{"formula": "Co diffusion along the (21-31) twin boundary in hcp Ru", "xc": "RPBE", "remark": "the same calculation in r2SCAN missed its lab check", "sum of migration energy along [-12-1-3] and any defect formation energy [eV]": 2.18, "activation energy including any defect formation (in the plane, perpendicular to [-12-1-3]) [eV]": 2.71, "change in diffusion activation energy from bulk to boundary (direction of lowest activation energy) [eV]": -2.40, "Q_gb − Q_v + E_seg (minimum over directions, E_seg < 0 for segregation) [eV]": -2.83}
{"formula": "SiCl4 adsorbed on the Si-terminated Mo3Si(110) surface precovered with 5.9 Si atoms/nm²", "case": "A = 1.35 nm²", "xc": "r2SCAN+rVV10//rev-vdW-DF2", "remark": "the same calculation in rev-vdW-DF2 missed its lab check on clean surfaces", "ΔE_ads (negative for stable adsorption) [eV]": -0.42, "adsorption energy relative to that on the clean surface (positive = destabilized) [eV]": 0.05}
{"formula": "Ta5N6 (tantalum nitride)", "sg": "P63/mcm", "case": "one C atom captured by the Ta monovacancy, the lowest of the inequivalent Ta sites, C next to 1 N, host N/Ta displaced off the lattice sites, including the vacancy's formation, C taken from diamond, removed Ta referred to the pure element", "xc": "RPBE on rescaled r2SCAN geometries", "remark": "not checked against measurements; the real crystal is probably full of vacancies, unlike this ideal one; a site further from the vacancy may bind it more", "solution energy without ZPE correction [eV]": 3.68}
{"formula": "planar-constrained hexagonal h-AlN with 8.33% of the cations replaced by Ca and 8.33% by Ti", "case": "Al40Ca4Ti4N48 SQS supercell, one configuration, coherent with wurtzite (0001) at +1% biaxial strain", "xc": "r2SCAN+rVV10", "effective coordination number of nitrogen": 3.6, "mean bond length of nitrogen atoms [Å]": 1.877}
{"formula": "am-In2O3", "case": "H atom (of a hydroxyl; nearest O at 0.974 and 2.05 Å; its O has In at 2.19 Å (which has 5 O), In at 2.31 Å (6 O), In at 2.47 Å (5 O)) at interstitial H (charge +1; as a hydroxyl; nearest metals In at 2.6 Å, In at 2.7 Å, In at 3.1 Å, In at 3.3 Å and In at 3.4 Å)", "xc": "HSE06 on r2SCAN geometries", "remark": "such values missed their lab check, which had only other elements; a learned potential made the glass; includes a lasting rearrangement of the glass", "NQCC C_Q for ²H [MHz]": 0.276, "EFG asymmetry parameter η": 0.06}
{"formula": "amorphous InGaO_x (In/Ga = 1/5)", "case": "O atom (bonded to 2 In and 1 Ga; 3.78 Å from the defect) at interstitial H (charge -1; as H on metal; nearest metals Ga at 1.5 Å, Ga at 2.2 Å, Ga at 2.6 Å, Ga at 3.2 Å and Ga at 3.3 Å)", "xc": "HSE06 on r2SCAN geometries", "remark": "such values missed their lab check; a learned potential made the glass; usually not the lowest form at this charge", "C_Q(¹⁷O) [MHz]": 5.99}
{"formula": "surface step H2* → 2 H* over Al-terminated Al3Ti(110) carrying 11.4 Cl per nm²", "case": "A = 1.4 nm²", "xc": "r2SCAN+rVV10//rev-vdW-DF2", "remark": "the same calculation in rev-vdW-DF2 missed its lab check on clean surfaces' barriers; the surface itself rearranges; an adsorbed state may be short-lived; the layer has a lower arrangement that the search missed; the barrier may be far too high, as the path may not begin at the reactant's lowest pose; may include a further rebuilding of the surface; a lower path may have been missed; DFT didn't follow the whole path", "E_TS − E_IS, with the adsorbed reactant as initial state [eV]": 0.70}
{"formula": "individual Co adatom on Ag(111) at +3% (tensile) in-plane biaxial strain", "xc": "RPBE", "remark": "not checked against measurements", "E_d (hopping, easiest direction) [eV]": 0.037}
{"formula": "zinc-blende SiGe", "sg": "F-43m", "case": "Ag(Si) defect, an ordered alloy, charge -2, spin 1/2, about C1 symmetry, nucleus: Si with 4 Ge at 2.40 to 2.41 Å, 6.01 Å from the atom with the most spin", "xc": "r2SCAN on HSE06 geometries", "Voronoi spin population of the atom [electrons]": 0.038}
{"formula": "a 4-atom Pt cluster on β-Si3N4(10-10) with 4.5 NH2 and 4.5 NH per nm²", "case": "lowest form found, unreacted with the surface", "xc": "HSE06+D3(BJ)//r2SCAN+rVV10", "remark": "the same calculation in r2SCAN+rVV10 missed its lab check; an atom lies within the surface; rests on an intact structure that is metastable against reacting with the surface; the flat form isn't level", "per-atom dissociation energy of the supported cluster into isolated adatoms [eV]": 1.08}
{"formula": "transition state of the gas-phase protolysis Pt(MeCp)(CH3)2F + HF → Pt(MeCp)(CH3)F2 + CH4", "case": "singlet reaction channel", "xc": "ωB97X-D3(BJ)", "breaking Pt–C bond length [Å]": 2.23, "bond order (Mayer) of the Pt–C bond undergoing cleavage": 0.57, "breaking H–F bond length [Å]": 1.39, "bond order (Mayer) of the H–F bond undergoing cleavage": 0.26, "r(Pt–F) for the bond being formed [Å]": 2.14, "Mayer bond index for the forming Pt-F bond": 0.37}
{"formula": "amorphous GaZnO_x (Ga/Zn = 1/1)", "case": "O atom (neighbours Ga at 1.86 Å (which has 5 O), Ga at 1.88 Å (4 O), Zn at 2.03 Å (5 O); 3.64 Å from the defect) at interstitial H (charge -1; as H on metal; nearest metals Zn at 1.6 Å, Zn at 1.8 Å, Ga at 3.1 Å, Ga at 3.2 Å and Zn at 3.3 Å)", "xc": "DFT-r2SCAN", "remark": "not checked against measurements; a learned potential made the glass; usually not the lowest form at this charge; without the cell's charged background, about 0.2 eV higher per unit of positive charge; with the core hole its sign may differ", "O 1s binding energy shift in the initial-state approximation, relative to the O mean in the pristine film [eV]": -0.56, "change in the atom's initial-state O 1s binding energy on introducing the defect [eV]": -0.56}
{"formula": "IrSi (iridium monosilicide)", "sg": "Pnma", "case": "Ta solute, Δμ_i ≤ 0 and vacancy E_f ≥ 0 as the only bounds on the rich limits, no limits from other compounds", "xc": "DFT-r2SCAN", "remark": "not checked against measurements", "Ir-rich equilibrium activation enthalpy of interstitial diffusion, with its most stable site as the zero of energy [eV]": 3.95, "Si-rich equilibrium activation enthalpy of interstitial diffusion, with its most stable site as the zero of energy [eV]": 4.31}
{"formula": "an adatom of vanadium on free-standing monolayer 2H-WS2", "xc": "DFT-HSE06", "remark": "the carrier is lower when delocalised; such values missed their lab check", "transition level ε(0/1-) measured from the VBM [eV]": 2.83, "transition level ε(0/1-) measured down from the CBM [eV]": -0.47, "(0/-1) charge transition level relative to the vacuum level [eV]": -3.28}
{"formula": "amorphous GaZnO_x (Ga/Zn = 2/1)", "case": "O atom (bonded to 1 Ga and 2 Zn at 1.86 to 2.00 Å), defect-free, melt-quenched sample 3", "xc": "LAK on r2SCAN geometries", "remark": "such values missed their lab check; a learned potential made the glass", "C_Q(¹⁷O) [MHz]": 4.26}
{"formula": "bismuth cluster (n = 2) on a bare GaN(10-10) substrate", "case": "minimum-energy surface-parallel geometry", "xc": "r2SCAN+rVV10", "minimum intra-cluster Bi-Bi bond length [Å]": 3.08, "nearest-neighbour distance to surface N [Å]": 2.30, "Bader charge transfer from the cluster to the support (positive when the cluster loses electrons) [e]": 0.57, "sum of the Hirshfeld spin moments of the cluster atoms [μB]": 0.0, "metal–support adhesion energy of the whole cluster, with the free cluster held in its adsorbed shape (positive if bound) [eV]": 3.74}
{"formula": "reaction Ni(Me-amd)2* → Ni(CH3NC(CH3)NCH2)(Me-amd)* + H* on Al-terminated Ni2Al3(10-11)", "case": "Me-amd: N,N'-dimethylacetamidinate", "xc": "rev-vdW-DF2", "remark": "the barrier may be too low, as DFT didn't follow the whole path", "C–H distance in the transition state, breaking bond [Å]": 2.14, "magnitude of the TS imaginary frequency with the slab atoms held fixed [cm⁻¹]": 162, "net atomic Bader charges summed over the adsorbate in the transition state [e]": -2.83, "zero-point energy contribution to the forward activation barrier [eV]": -0.17}
{"formula": "Zr (zirconium)", "sg": "P63/mmc", "case": "migration of the Mn interstitial", "xc": "optB86b-vdW on r2SCAN geometries", "remark": "the same calculation in r2SCAN missed its lab check", "energy of the highest transition state relative to the substitutional impurity [eV]": 0.78}
{"formula": "amorphous In-Ga-Zn oxide (In:Ga:Zn = 1:1:2)", "case": "Ga atom (bonded to 4 O; 3.89 Å from the defect) at an O vacancy (charge 0; the missing O was bonded to 1 In and 2 Zn; nearest metals Zn at 1.6 Å, Zn at 1.6 Å, In at 2.1 Å, Zn at 2.8 Å and In at 3.0 Å)", "xc": "LAK on r2SCAN geometries", "remark": "such values missed their lab check; a learned potential made the glass", "⁷¹Ga quadrupole coupling constant (C_Q) [MHz]": -7.8}
{"formula": "hydroxylated anatase TiO2(001), with 4.7 terminal OH per nm²", "case": "N atom (in C11H24HfN3; bonded to 2 C and Hf; N-C 1.45 Å, N-Hf 2.08 Å) of reacted HfCp(NMe2)3 (turned into C11H24HfN3 (with H from the slab, on O)), coverage 0.78 per nm²", "xc": "PBEsol ΔSCF on r2SCAN+rVV10 geometries", "remark": "not checked against measurements; the real surface's full reconstruction is left out; other products may be lower", "core-level N 1s binding-energy shift relative to N bonded to 2 C and Hf in gaseous HfCp(NMe2)3, a mean over 3 such atoms [eV]": -0.36}
{"formula": "alpha-cristobalite SiO2 (101) surface carrying 4.9 × 10¹⁴ single silanols/cm²", "case": "band of the umbrella of CH3 bonded to Si (3 modes per cell) at the reacting site before the step O-SiMe3* + MgCp2 → O-Mg(C5H5)* + Si(C5H5)Me3 (earlier: SiMe3(NMe2) binds at O-H and loses NMe2 as HNMe2), simulation cell of 1.6 nm²", "xc": "DFT-PBEsol", "remark": "not checked against measurements; rough, from few k-points", "IR intensity per cell summed over both in-plane directions [km/mol]": 99}
{"formula": "Rh(100) surface reaction (MeCp)* + O* → cyclo[C(CH2)CHCHCHCH]* + OH*", "xc": "harmonic transition-state theory on rev-vdW-DF2", "remark": "this method missed its lab check on barriers", "log10(k_f/s⁻¹) at 200 °C, per site at unit coverages": 5.2, "log10(k_f/s⁻¹) at 300 °C, per site at unit coverages": 6.4, "log10(k_f/s⁻¹) at 400 °C, per site at unit coverages": 7.2, "log10 of the backward rate constant in site⁻¹ s⁻¹ at 300 °C and unit coverages": 4.1}
{"formula": "reaction Cu(hfac)(cod)* + O* → Cu(cod)* + CF3C(O)2CHC(CF3)O* on Cu(111)", "case": "cod: 1,5-cyclooctadiene, hfac: hexafluoroacetylacetonate", "xc": "optB88-vdW//rev-vdW-DF2", "remark": "the same calculation in rev-vdW-DF2 missed its lab check; the saddle is only one stage's, and another may be higher; a lower minimum lies just before the saddle; DFT didn't follow the whole path; the top lies below the separated reactants or products", "activation energy E_a (reference: reactants adsorbed separately) [eV]": -0.09}
{"formula": "am-Ga2O3", "case": "Ga atom (bonded to 5 O; 3.23 Å from the defect) at interstitial H (charge +1; as a hydroxyl; nearest metals Ga at 2.4 Å, Ga at 2.5 Å, Ga at 3.0 Å, Ga at 3.1 Å and Ga at 3.2 Å)", "xc": "HSE06 on r2SCAN geometries", "remark": "such values missed their lab check; a learned potential made the glass", "⁷¹Ga quadrupole coupling constant (C_Q) [MHz]": -8.0}